DFT results

formula; case; method; remark; result
reaction CoI(CO)2⁺(g) → CoI(CO)⁺(g) + CO(g); -; ωB97M-V//ωB97X-D3(BJ); "not checked against measurements; a ground state's spin is unsure"; dissociation energy at 0 K 0.91 eV
clean Si(001)-2×1 with +3.0% in-plane biaxial strain; neutral Ge atom on Si's site, 2.51 nm² surface cell; HSE06-D3(BJ)//r2SCAN+rVV10; r2SCAN+rVV10 missed its lab check; segregation energy from the ninth atomic layer to the sixth atomic layer (negative if favourable) 0.00 eV
gaseous Al(C2H5)2Cp; at 10 Pa with 100 Pa N2 as the bath gas; unimolecular rate theory on ωB97M-V//PBE0-D3(BJ); this method missed its lab check on main-group rates; "log10 of the total one-step unimolecular decomposition rate in s⁻¹ (100 °C) -10.4; log10 of the total one-step unimolecular decomposition rate in s⁻¹ (200 °C) -5.5; log10 of the total one-step unimolecular decomposition rate in s⁻¹ (300 °C) -2.2; log10 of the total one-step unimolecular decomposition rate in s⁻¹ (400 °C) 0.0; temperature at which the total one-step unimolecular decomposition rate reaches 0.01 s⁻¹ 310 °C"
gas-phase reaction Cu(thd)2 → Cu(thd) + thd; thd: 2,2,6,6-tetramethyl-3,5-heptanedionato; a collision-limit estimate on PBE0-D3(BJ); not checked against measurements; "log10 of an upper bound on the high-pressure rate constant in s⁻¹ (200 °C) -14.1; log10 of an upper bound on the high-pressure rate constant in s⁻¹ (300 °C) -7.8; log10 of an upper bound on the high-pressure rate constant in s⁻¹ (400 °C) -3.4"
a-InGaZnO (In:Ga:Zn = 1:2:1); "O atom (neighbours Ga at 1.93 Å (which has 4 O), Ga at 2.02 Å (4 O), Zn at 2.07 Å (5 O), In at 2.30 Å (5 O); 2.9 Å from the defect) at an O vacancy (charge +2; the missing O was bonded to 2 Ga and 1 Zn; nearest metals Zn at 2.2 Å, Ga at 2.3 Å, Ga at 2.6 Å, Zn at 3.3 Å and Zn at 3.5 Å), broadening of 1 eV, energy axis shifted so the ZnO peak matches experiment"; LAK with a full core hole on r2SCAN geometries; "such values missed their lab check; a learned potential made the glass"; "onset of the O K-edge absorption (where the cross-section reaches 0.25 Mb) 531.79 eV; centroid of the O K-edge absorption (over 528 to 548 eV) 538.55 eV; peak energy of the O K-edge absorption (1st of 3 peaks) 534.5 eV; peak energy of the O K-edge absorption (2nd of 3 peaks) 540.9 eV; peak energy of the O K-edge absorption (3rd of 3 peaks) 543.8 eV"
Au (single atom) / free-standing 1L h-BN with one V_N; adatom site after deposition from below; r2SCAN+rVV10; -; "Bader charge of Au -0.55 e; Hirshfeld moment of Au 0.00 μB; net spin moment 0 μB; shortest Au-B distance 2.07 Å"
amorphous SiO2 with 4.1 OH per nm²; "band of the antisymmetric Si-O stretch of OH bonded to Si (mixed with the bend of OH bonded to Si; motion of the slab's own bonds; one mode per cell) at the reacting site after the step O-H* + SiMe3Cl → O-SiMe3* + HCl, 1.5 nm² cell"; GGA-PBEsol; "not checked against measurements; one small patch, and a learned potential made the glass; the product may have lower forms"; infrared intensity (per cell, field normal to the surface) 6.6 km/mol
gas-phase dissociative electron attachment e⁻ + GaMe2(nPr) → GaMe2 + nPr⁻; -; r2SCAN-D4//ωB97X-D3(BJ); not checked against measurements; thermochemical threshold energy at 0 K 3.00 eV
nitrogen-on-oxygen substitutional defect in Ga2O3 (amorphous); O site, originally CN = 3 with r(O–Ga) = 1.82, 1.84, 1.89 Å; r²SCAN; "a learned potential made the glass; not checked against measurements, and a related check on crystals missed; a single hole may be bound too weakly; one site in one model"; "transition level below conduction band (+1/0) 0.87 eV; transition level below conduction band (0/-1) 1.11 eV; transition level above valence band (+1/0) 1.42 eV; transition level above valence band (0/-1) 1.18 eV"
gaseous SnBrI2⁺; singlet, cation of: bromodiiodotin; ωB97X-D3(BJ); -; zero-point energy 0.063 eV
one Pb atom on a free-standing trigonal-prismatic (1H) MoSe2 monolayer missing one Se atom from its upper face; adsorbed from above, 80-atom sheet supercell; r2SCAN+rVV10; -; "highest filled level relative to the vacuum (on the atom's side) -5.17 eV; lowest empty level relative to the vacuum (on the atom's side) -4.52 eV"
wurtzite AlN; (0001) film at +1% biaxial strain, lowest unconstrained path found for polarization reversal in 48 formula units; DFT-LDA; not checked against measurements; switching barrier 92.5 meV per formula unit
wurtzite AlN with Ca on 16.7% of the cation sites and Zr on 16.7% of the cation sites; stress-free, one quasi-random Al32Ca8Zr8N48 cell, single domain; r2SCAN+rVV10; not checked against measurements; "piezoelectric constant e33 1.80 C/m²; piezoelectric constant e31 -0.75 C/m²; piezoelectric constant e15 -0.33 C/m²; piezoelectric constant e31,f of a clamped film -1.70 C/m²"
e + MoSCl3 → Cl + MoSCl2+ + 2e (dissociative ionization, gas phase); -; B2GP-PLYP-D3(BJ)//ωB97X-D3(BJ); "not checked against measurements; spin-contaminated"; thermochemical threshold energy at 0 K 12.24 eV
gas-phase conversion of RhCl3 to Rh(SiH3)Cl2 via silylation by Si2H6 with release of SiH3Cl; -; ωB97X-D3(BJ); -; "Rh-Si distance (new bond in the first product) 2.35 Å; Rh-Si Mayer bond order (new bond in the first product) 0.92; Hirshfeld charge on the Rh in the first product 0.36 e; Si-Cl distance (new bond in the second product) 2.05 Å; Si-Cl Mayer bond order (new bond in the second product) 1.13; Hirshfeld charge on the Si in the second product 0.34 e"
m-ZrO2; Si(Zr) center, charge +1, spin 1/2, about C1 symmetry, nucleus: Zr with 7 O at 2.08 to 2.19 Å, 2.08 Å from the atom with the most spin; DD-PBE0 on HSE06 geometries; "the isotropic part is numerically unsure by about 3 MHz; the isotropic part lacks core polarization"; isotropic ⁹¹Zr hyperfine coupling a 13.1 MHz